Computed values

1. ScGe [Cmcm]: DFT-r2SCAN mass per unit volume 5.12 g/cm3, cohesive energy 4.85 eV per atom, electronic density of states at the Fermi level N(EF) 0.473 per eV per atom
2. Tl2SnAs2S6 [P-3]: r²SCAN+rVV10 mass per unit volume 5.22 g/cm3, energy above the convex hull of competing phases -17 meV atom⁻¹, cohesive energy 3.37 eV per atom [observed: density 5.24 g/cm³ (erniggliite, X-ray density)]
3. Ga2SnTe3 [R3m, no. 160]: r²SCAN+rVV10 mass per unit volume 5.45 g/cm3, energy above the convex hull of competing phases 40 meV atom⁻¹, cohesive energy 3.17 eV per atom
4. CuScP2Se6 [P-31c, no. 163]: DFT-r2SCAN mass per unit volume 4.38 g/cm3, energy above the convex hull of competing phases -10 meV atom⁻¹, cohesive energy 3.59 eV per atom
5. kappa-aluminium oxide: DFT-r2SCAN mass per unit volume 3.77 g/cm3, energy above the convex hull of competing phases 24 meV atom⁻¹, cohesive energy 6.43 eV per atom [observed: density 3.72 g/cm³ (κ); Al2O3 (phase not stated): cohesive energy 6.386 eV per atom (heats of formation)]
6. NaB2F7 [P2_1, no. 4]: DFT-r2SCAN mass per unit volume 2.03 g/cm3, energy above the convex hull of competing phases 2 meV atom⁻¹, cohesive energy 5.07 eV per atom
7. RbSrCl3 [Cmcm, no. 63]: r²SCAN+rVV10 mass per unit volume 2.97 g/cm3, energy above the convex hull of competing phases 29 meV atom⁻¹, cohesive energy 4.01 eV per atom
8. MnGa2 [Cmmm]: r²SCAN+rVV10 mass per unit volume 7.20 g/cm3, energy above the convex hull of competing phases 50 meV atom⁻¹, cohesive energy 3.32 eV per atom, electronic density of states at the Fermi level N(EF) 0.40 per eV per atom